Computed values

## trigonal Ba3MnGe2O8 (P-3m1, no. 164), neutral manganese-on-germanium antisite, 28-atom cell, from the pure elements
PBEsol results
E_f: 0.7 eV

## monoclinic WMo3Se7Te (Pm, no. 6), neutral molybdenum vacancy (next to 6 Se), 24-atom cell, from the pure elements
r2SCAN+D3(BJ) results
E_f: 5.2 eV

## YZnGa5 (P4/mmm), neutral Zn vacancy, 28-atom cell, from the pure elements
r2SCAN+D3(BJ) results
E_f: -0.1 eV

## trigonal La2AgIn3 (P3m1, no. 156), neutral lanthanum vacancy (site 2 of 2), 36-atom cell, from the pure elements
PBEsol results
E_f: 2.9 eV

## ZrS2 (C2/m), neutral S-on-Zr antisite (site 2 of 2), 36-atom cell, S-rich
LDA results
remark: doubtful: it includes the strain energy of another functional's geometry
E_f: 1.2 eV

## trigonal In2Al2AsSb3 (P3m1, no. 156), neutral arsenic-on-antimony antisite (site 1 of 3), 32-atom cell, from the pure elements
HSE06 results
remark: doubtful: it includes the strain energy of another functional's geometry
E_f: -0.3 eV

## Na2MnSnSe4 (I-4), neutral Sn vacancy, 32-atom cell, from the pure elements
r2SCAN results
E_f: 4.4 eV

## hexagonal ThPtIn (P-62m, no. 189), neutral thorium vacancy, 27-atom cell, from the pure elements
HSE06 results
remark: doubtful: it includes the strain energy of another functional's geometry
E_f: 3.7 eV

## HfAu2 (I4/mmm), neutral Au vacancy, 27-atom cell, Hf-rich
r2SCAN results
E_f: 0.5 eV

## orthorhombic Pt5Sn (Cmmm, no. 65), neutral platinum vacancy (site 2 of 3), 36-atom cell, Sn-rich
r2SCAN results
E_f: 0.5 eV

## rhombohedral PtPd3Bi8 (R-3, no. 148), neutral bismuth-on-palladium antisite, 24-atom cell, from the pure elements
r2SCAN results
E_f: 1.6 eV

## Ca3In4Ge2 (P31m), neutral Ge interstitial, 27-atom cell, from the pure elements
r2SCAN+SOC results
remark: doubtful: it includes the strain energy of another functional's geometry
E_f: 1.9 eV

## Mg2Ni3In (P63/mmc), neutral In vacancy, 36-atom cell, from the pure elements
PET-OMat-S (machine-learned potential) results
E_f: 1.8 eV

## tetragonal Nb14ZnSn (P4/mmm, no. 123), neutral niobium vacancy (site 3 of 5), 32-atom cell, from the pure elements
r2SCAN results
E_f: 1.7 eV

## trigonal In2NP (P3m1, no. 156), neutral phosphorus vacancy (site 1 of 2), 32-atom cell, from the pure elements
LDA results
remark: doubtful: it includes the strain energy of another functional's geometry
E_f: 1.2 eV

## monoclinic LaZnHfAs3 (P2_1/m, no. 11), neutral lanthanum vacancy, 24-atom cell, from the pure elements
HSE06 results
remark: doubtful: it includes the strain energy of another functional's geometry
E_f: 6.0 eV